First-principles data

orthorhombic RhSi (space group Pnma), Na solute, rich limits set by the pure elements or spontaneous vacancies, ignoring other compounds by RPBE on r2SCAN geometries (remark: not checked against measurements) => Q_int (equilibrium, Rh-rich, from the most stable site) 3.80 eV, Q_int (equilibrium, Si-rich, from the most stable site) 3.48 eV
hexagonal Pd2Si (space group P-62m), Sb solute, rich limits set by the pure elements or spontaneous vacancies, ignoring other compounds by PBEsol on r2SCAN geometries (remark: not checked against measurements; a lower, disordered structure isn't counted; this route is in doubt) => Q_int (equilibrium, Pd-rich, from the most stable site) 5.97 eV, Q_int (equilibrium, Si-rich, from the most stable site) 3.75 eV
hexagonal NbSi2 (space group P6222), Ir solute, rich limits set by the pure elements or spontaneous vacancies, ignoring other compounds by PBEsol on r2SCAN geometries (remark: not checked against measurements) => Q_int (equilibrium, Nb-rich, from the most stable site) 3.66 eV, Q_int (equilibrium, Si-rich, from the most stable site) 5.00 eV
HfB2 (space group P6/mmm), dissolved Ag, rich limits set by the pure elements or spontaneous vacancies, ignoring other compounds by DFT-r2SCAN (remark: not checked against measurements; may not be converged with the cell's size; this route is in doubt) => Q_int (equilibrium, Hf-rich, from the most stable site) 10.37 eV, Q_int (equilibrium, B-rich, from the most stable site) 11.92 eV
hexagonal TiB2 (space group P6/mmm), Cd solute, rich limits set by the pure elements or spontaneous vacancies, ignoring other compounds by optB86b-vdW on r2SCAN geometries (remark: not checked against measurements; may not be converged with the cell's size; this route is in doubt) => Q_int (equilibrium, Ti-rich, from the most stable site) 8.81 eV, Q_int (equilibrium, B-rich, from the most stable site) 11.84 eV
TiSi2 (space group Cmcm), dissolved Ni, rich limits set by the pure elements or spontaneous vacancies, ignoring other compounds by optB86b-vdW on r2SCAN geometries (remark: not checked against measurements) => Q_int (equilibrium, Ti-rich, from the most stable site) 4.60 eV, Q_int (equilibrium, Si-rich, from the most stable site) 3.75 eV
tetragonal MoSi2 (space group I4/mmm), Fe solute, rich limits set by the pure elements or spontaneous vacancies, ignoring other compounds by DFT-r2SCAN (remark: not checked against measurements; may not be converged with the cell's size; this route is in doubt) => Q_int (equilibrium, Mo-rich, from the most stable site) 5.30 eV, Q_int (equilibrium, Si-rich, from the most stable site) 6.12 eV
HfN (space group Fm-3m), dissolved Be, rich limits set by the pure elements or spontaneous vacancies, ignoring other compounds by optB86b-vdW on r2SCAN geometries (remark: not checked against measurements) => Q_int (equilibrium, Hf-rich, from the most stable site) 5.34 eV, Q_int (equilibrium, N-rich, from the most stable site) 5.98 eV
RuSi (space group Pm-3m), dissolved V, rich limits set by the pure elements or spontaneous vacancies, ignoring other compounds by optB86b-vdW on r2SCAN geometries (remark: not checked against measurements; the lone guest isn't fully relaxed; this route is in doubt) => Q_int (equilibrium, Ru-rich, from the most stable site) 6.65 eV, Q_int (equilibrium, Si-rich, from the most stable site) 6.82 eV
hexagonal VN (space group P-6m2), Mo solute, rich limits set by the pure elements or spontaneous vacancies, ignoring other compounds by DFT-r2SCAN (remark: not checked against measurements; this route is in doubt) => Q_int (equilibrium, V-rich, from the most stable site) 11.85 eV, Q_int (equilibrium, N-rich, from the most stable site) 14.56 eV
hexagonal ZrB2 (space group P6/mmm), Zn solute, rich limits set by the pure elements or spontaneous vacancies, ignoring other compounds by RPBE on r2SCAN geometries (remark: not checked against measurements; may not be converged with the cell's size; this route is in doubt) => Q_int (equilibrium, Zr-rich, from the most stable site) 9.40 eV, Q_int (equilibrium, B-rich, from the most stable site) 9.39 eV
cubic TiN (space group Fm-3m), Os solute, rich limits set by the pure elements or spontaneous vacancies, ignoring other compounds by RPBE on r2SCAN geometries (remark: not checked against measurements) => Q_int (equilibrium, Ti-rich, from the most stable site) 6.50 eV, Q_int (equilibrium, N-rich, from the most stable site) 8.26 eV
cubic HfC (space group Fm-3m), In solute, rich limits set by the pure elements or spontaneous vacancies, ignoring other compounds by optB86b-vdW on r2SCAN geometries (remark: not checked against measurements) => Q_int (equilibrium, Hf-rich, from the most stable site) 7.86 eV, Q_int (equilibrium, C-rich, from the most stable site) 8.72 eV
orthorhombic ZrSi2 (space group Cmcm), Sb solute, rich limits set by the pure elements or spontaneous vacancies, ignoring other compounds by optB86b-vdW on r2SCAN geometries (remark: not checked against measurements) => Q_int (equilibrium, Zr-rich, from the most stable site) 6.48 eV, Q_int (equilibrium, Si-rich, from the most stable site) 5.48 eV
hexagonal TaN (space group P-62m), Mo solute, rich limits set by the pure elements or spontaneous vacancies, ignoring other compounds by DFT-r2SCAN (remark: not checked against measurements; may not be converged with the cell's size; this route is in doubt) => Q_int (equilibrium, Ta-rich, from the most stable site) 9.82 eV, Q_int (equilibrium, N-rich, from the most stable site) 12.52 eV
orthorhombic TiSi (space group Pnma), Mn solute, rich limits set by the pure elements or spontaneous vacancies, ignoring other compounds by PBEsol on r2SCAN geometries (remark: not checked against measurements) => Q_int (equilibrium, Ti-rich, from the most stable site) 3.56 eV, Q_int (equilibrium, Si-rich, from the most stable site) 3.81 eV
tetragonal Ti2N (space group P42/mnm), Nb solute, rich limits set by the pure elements or spontaneous vacancies, ignoring other compounds by PBEsol on r2SCAN geometries (remark: not checked against measurements) => Q_int (equilibrium, Ti-rich, from the most stable site) 5.81 eV, Q_int (equilibrium, N-rich, from the most stable site) 8.02 eV
cubic TaC (space group Fm-3m), Rh solute, rich limits set by the pure elements or spontaneous vacancies, ignoring other compounds by PBEsol on r2SCAN geometries (remark: not checked against measurements) => Q_int (equilibrium, Ta-rich, from the most stable site) 7.13 eV, Q_int (equilibrium, C-rich, from the most stable site) 7.56 eV
orthorhombic Mo2C (space group Pbcn), V solute, rich limits set by the pure elements or spontaneous vacancies, ignoring other compounds by PBEsol on r2SCAN geometries (remark: not checked against measurements) => Q_int (equilibrium, Mo-rich, from the most stable site) 5.68 eV, Q_int (equilibrium, C-rich, from the most stable site) 5.98 eV
hexagonal MoC (space group P-6m2), Re solute, rich limits set by the pure elements or spontaneous vacancies, ignoring other compounds by RPBE on r2SCAN geometries (remark: not checked against measurements) => Q_int (equilibrium, Mo-rich, from the most stable site) 11.27 eV, Q_int (equilibrium, C-rich, from the most stable site) 11.63 eV
MoP (space group P-6m2), dissolved Cd, rich limits set by the pure elements or spontaneous vacancies, ignoring other compounds by optB86b-vdW on r2SCAN geometries (remark: not checked against measurements) => Q_int (equilibrium, Mo-rich, from the most stable site) 6.53 eV, Q_int (equilibrium, P-rich, from the most stable site) 6.69 eV
trigonal Ta2N (space group P-31m), Ir solute, rich limits set by the pure elements or spontaneous vacancies, ignoring other compounds by optB86b-vdW on r2SCAN geometries (remark: not checked against measurements; a lower, disordered structure isn't counted; this route is in doubt) => Q_int (equilibrium, Ta-rich, from the most stable site) 4.76 eV, Q_int (equilibrium, N-rich, from the most stable site) 6.31 eV
orthorhombic IrSi (space group Pnma), Ga solute, rich limits set by the pure elements or spontaneous vacancies, ignoring other compounds by optB86b-vdW on r2SCAN geometries (remark: not checked against measurements) => Q_int (equilibrium, Ir-rich, from the most stable site) 2.92 eV, Q_int (equilibrium, Si-rich, from the most stable site) 2.71 eV
cubic NiSi2 (space group Fm-3m), Na solute, rich limits set by the pure elements or spontaneous vacancies, ignoring other compounds by optB86b-vdW on r2SCAN geometries (remark: not checked against measurements) => Q_int (equilibrium, Ni-rich, from the most stable site) 4.59 eV, Q_int (equilibrium, Si-rich, from the most stable site) 4.10 eV
trigonal W2C (space group P-31m), Ga solute, rich limits set by the pure elements or spontaneous vacancies, ignoring other compounds by DFT-r2SCAN (remark: not checked against measurements) => Q_int (equilibrium, W-rich, from the most stable site) 4.38 eV, Q_int (equilibrium, C-rich, from the most stable site) 4.42 eV